DFT results

Formula	Method	Remark	Binding energy of the free neutral atom to the sheet (positive if bound) [eV]
Se_ad on free-standing ML GaSe	r2SCAN+rVV10	the same atoms are lower as another defect; not checked against measurements	1.12